HSE06 hybrid DFT predicts that K₆MnTe₄ [P6₃mc] has a computed energy band gap of 2.55 eV.